First-principles data

[r2SCAN+D3(BJ)+SOC] ReS3SeW (space group #156): density of states within about 0.2 eV of the Fermi level = 0.472 states/eV per atom
[GFN1-xTB (tight binding)] C3NbTi5 (space group #157): lowest optical phonon at the zone centre (negative if imaginary) = 170.8 cm⁻¹